bare m-HfO2(-111) surface, ligand transfer O* + MoF6 → O-MoF5* + F*, which hands F to a top Hf atom (originally bonded to 6 O), 1.31 nm² slab cell; r²SCAN+rVV10; interatomic F-Hf distance in the activated complex (bond made by the reaction) 2.01 Å; interatomic Mo-O distance in the activated complex (bond made by the reaction) 1.75 Å; molybdenum-fluorine distance in the transition-state geometry, for the bond that breaks 2.55 Å; lower limit of the imaginary vibrational frequency at the transition state 76 cm-1